Simulation summary

InAl3P3Sb (11-20) (space group R3m) (8.1 Å thin film) was studied in r2SCAN+D3(BJ), where its EA equals 4.09 eV.
Within SCAN+rVV10, the neutral V_Cd defect (next to 3 S and 1 Te) in Cd2Hg3STe4 (space group Cm) (30-atom supercell) is found to have a theoretical energy gap between occupied and unoccupied states of 0.000 eV.
Within rVV10, neutral antisite vanadium on the Te sublattice (site 2 of 4) in WMo2VTe8 (space group Pmm2) (24-atom supercell) is found to have an electronic density of states near the Fermi level (within about 0.4 eV) of 0.478 states/eV per atom.
Within HSE06, Heusler YAu2In (110) (space group Fm-3m) (4.9 Å thin film) (remark: doubtful) is found to have an electronic density of states near the Fermi level (within about 0.2 eV) of 0.525 states/eV per atom.
Within PBEsol, Pu2Pt2In (100) (space group P4/mbm) (11.3 Å thin film) (remark: not the ground state) is found to have an electronic density of states near the Fermi level (within about 0.2 eV) of 3.319 states/eV per atom, a DOS spin polarization near EF of 82.85 % and a maximum spin magnetic moment on a single atom of 5.030 μ_B.
Ga5P2As2Sb (space group C2) was studied in TM (remark: doubtful: it includes the strain energy of another functional's geometry), where its formation energy equals -0.27 eV atom⁻¹.
A nanosheet of HPbOI (space group C2/m) (number of layers: 3) was studied in rVV10, where its VBM depth below vacuum equals 5.89 eV.
Within HISS, the (010) surface of ScGaN2 (space group Cm) (5.1 Å film) is found to have a theoretical bandgap energy of 3.02 eV.
The (100) surface of SrSeO3 (strontium selenite) (space group P2_1/m) (4.2 Å thin film) was studied in LDA, where its theoretical bandgap energy equals 3.93 eV.
Co4NiIn5 (space group P4/mmm) was studied in HSE06, where its theoretical bandgap energy equals 0.00 eV.
The neutral Al_i defect in Zn13Al2 (space group R-3m) (30-atom supercell) was studied in r2SCAN+D4, where its electronic density of states near the Fermi level (within about 0.4 eV) equals 0.221 states/eV per atom.
The (001) surface of NaO2 (sodium hyperoxide) (space group Pa-3) (10.9 Å thin film) was studied in rVV10, where its VBM depth below vacuum equals 4.08 eV.
Within vdW-DF-C09, the neutral Au_Zn defect (11-fold site) in Au2Zn3Sn2 (space group P6_3/mmc) (42-atom cell, μi = μi(pure element)) (remark: doubtful: it includes the strain energy of another functional's geometry) is found to have an energy of formation of -0.40 eV.
Within r²SCAN, Ti2Nb2C3N (11-20) (space group R-3m) (4.6 Å thin film) is found to have an avg. NN distance rNN of 2.118 Å, a separation of the film's two opposite outermost atomic planes of 3.200 Å and a closest atom–atom distance of 2.039 Å.
Within optB88-vdW, the (101) surface of Ba5AgZn4 (space group P4/mmm) (11.8 Å film) is found to have an electronic density of states near the Fermi level (within about 0.2 eV) of 0.820 states/eV per atom.
The neutral Ni_P defect (site 2 of 3) in Sr2CuNi3P4 (space group P-4m2) (30-atom supercell) was studied in BEEF-vdW, where its electronic density of states near the Fermi level (within about 0.4 eV) equals 0.537 states/eV per atom.